We ran HSEsol on a neutral Y antisite on the Ga site (YGa) in Y₂Ir₃Ga intermetallic [R-3m] (48-atom cell) and found that its density of states within about 0.4 eV of the Fermi energy is 0.447 states/eV per atom. We ran HSE06 on substitutional Br on the F site (BrF) (next to 1 Mg and 2 Mn) in MgMnF₄ (magnesium manganese fluoride) [P2₁/c] (1 in 24) and found that its unit cell dimension a is 5.799 angstrom, its lattice parameter b is 4.881 angstrom, its c-axis length is 5.752 angstrom, its mean dopant-site bond length (CN = 3) is 2.454 angstrom and its lattice volume change on a per-atom basis is 4.050 %.